Formula  Space group  Case  Method  Remark  Result
MgGeAs2  I-42d  Cl substituting for As, 1 in 16  DFT-LDA  doubtful  calculated widest gap near the Fermi level 0.300 eV
V2CrB6  P6/mmm  -  DFT (PBEsol)  -  lattice constant a 5.138 Å; lattice constant c 2.988 Å; density 5.317 g/cm³; mean distance to the nearest neighbour 1.895 Å; shortest distance between two atoms 1.707 Å
(100) Ni2Cu surface  C2/c  9.5 Å thick film  DFT (PBEsol)  -  density of states within about 0.2 eV of the Fermi level 1.637 states/eV per atom; spin polarisation near the Fermi level -75.57 %; largest spin moment on one atom 0.589 μB
(100) Ge2Si surface  P2/m  10.3 Å thick hydrogen-passivated film  HSE06 hybrid DFT  -  ionization potential 5.0 eV
YAsTe  P4/nmm  neutral missing Y atom (V_Y), 48 atoms per supercell, pure elements as reference  DFT (PBEsol)  doubtful: the cells may differ in a second way, such as a distortion that only some of them made, so their differences needn't come from the stated change  formation energy 5.5 eV
WB2  R-3m  (11-20) surface, 6.0 Å film  DFT (PBEsol)  -  density of states within about 0.2 eV of the Fermi level 0.395 states/eV per atom
CuNiO2  C2/m  -  DFT-LDA  -  density of states within about 0.2 eV of the Fermi level 0.372 states/eV per atom; mean Fermi velocity 2.308 10⁵ m/s; spin polarisation near the Fermi level 47.67 %; largest spin moment on one atom 1.003 μB
Sr5Au2Ga  Fmmm  -  r²SCAN+D3(BJ)-ATM  -  density of states within about 0.4 eV of the Fermi level 0.733 states/eV per atom
NbMo3S3Se5  Cm  neutral missing S atom (V_S) (next to 3 Mo), 24-atom simulation cell  r²SCAN-L  -  density of states within about 0.4 eV of the Fermi level 0.391 states/eV per atom
Sn3Ge5Si6  P1  substitutional Pb impurity at the Sn site (Pb_Sn) (next to 1 Ge, 1 Si and 2 Sn), 1 of 6 replaced  DFT (PBEsol)  -  density of states within about 0.4 eV of the Fermi level 0.158 states/eV per atom
Zr2PtSi2  C2/m  substitutional Hf impurity at the Zr site (Hf_Zr), 1 of 14 replaced  DFT (PBEsol)  doubtful: it relaxed to a cell whose proportions differ from the given one's by over 8%  substitution energy 0.3 eV
MAX-phase V2GaC  -  substitutional Hg impurity at the Ga site (Hg_Ga), 1 of 8 replaced  HISS  -  density of states within about 0.4 eV of the Fermi level 0.387 states/eV per atom
La2ScTe2S2  I4/mmm  neutral N interstitial, 35-atom cell  r²SCAN+SOC  -  density of states within about 0.4 eV of the Fermi level 0.449 states/eV per atom
Ti6MnP2  P31m  substitutional Hf impurity at the Ti site (Hf_Ti) (12-fold site), 1 of 18 replaced  r2SCAN meta-GGA  doubtful: the cells may differ in a second way, such as a distortion that only some of them made, so their differences needn't come from the stated change  density of states within about 0.4 eV of the Fermi level 0.803 states/eV per atom
(010) MgHg2S3 surface  Imm2  6.1 Å thick film  HSE06 hybrid DFT  -  calculated band gap 2.5 eV
La2Rh3Ge  P6_3/mmc  substitutional Sb impurity at the Ge site (Sb_Ge), 1 of 6 replaced  HSE06 hybrid DFT  -  substitution energy -0.2 eV